An O atom (bonded to 3 Ga; 2.81 Å from the defect) at an O vacancy holding one H (charge +1; as H on metal; the missing O was bonded to 1 In and 2 Ga; nearest metals Ga at 1.8 Å, Ga at 2.2 Å, In at 3.3 Å, In at 3.4 Å and Ga at 3.5 Å) in amorphous In-Ga-Zn-O (In:Ga:Zn = 1:2:1) was studied in r²SCAN (remark: not checked against measurements; a learned potential made the glass; without the cell's charged background, about 0.2 eV higher per unit of positive charge; with the core hole its sign may differ), where its ΔE_B(O 1s, initial state) with respect to the pristine-film O average equals 0.29 eV and its defect-induced initial-state shift in the O 1s binding energy of the same atom equals 0.34 eV.

Within rev-vdW-DF2, the reaction SiF4* → SiF3* + F* on Si-terminated tetragonal WSi2(112) precovered with 14.5 Si per nm² (1.24 nm² cell) (remark: not checked against measurements; an adsorbed state may be short-lived; the surface itself rearranges; the search may have missed a lower arrangement of the layer) is found to have a reaction energy at infinite separation of the adsorbed species of -0.99 eV.